DFT results

When a shorted metal-ferroelectric-metal structure of Pca2_1 Hf0.5Zr0.5O2(001) with W(110) as top and bottom electrodes (8 cation planes thick, ordered alloy, bcc W strained to fit the film, abrupt single-domain model, polarization counted from cubic fluorite, with Nb in place of the metal of the electrode's first plane at its top interface, polarized away from the top interface, at the interface that the polarization points toward) is calculated with r²SCAN+rVV10 (remark: not checked against measurements), the areal density of contacts from the film's O to the electrode's W is 8.8 per nm², the shortest length of contacts from the film's O to the electrode's W is 2.03 Å, the mean length of contacts from the film's O to the electrode's W is 2.10 Å, the areal density of contacts from the film's Zr to the electrode's W is 15.1 per nm², the shortest length of contacts from the film's Zr to the electrode's W is 2.80 Å and the mean length of contacts from the film's Zr to the electrode's W is 3.25 Å. When a shorted capacitor of polar (Pca21) HfO2 (001) between W(110) electrodes (10 cation planes thick, bcc W strained to fit the film, abrupt single-domain model, polarization counted from cubic fluorite, at the interface that the polarization points toward) is calculated with r²SCAN+rVV10 (remark: not checked against measurements), the areal density of contacts from the film's O to the electrode's W is 8.9 per nm², the shortest length of contacts from the film's O to the electrode's W is 2.02 Å, the mean length of contacts from the film's O to the electrode's W is 2.10 Å, the areal density of contacts from the film's Hf to the electrode's W is 30.6 per nm², the shortest length of contacts from the film's Hf to the electrode's W is 2.82 Å and the mean length of contacts from the film's Hf to the electrode's W is 3.27 Å.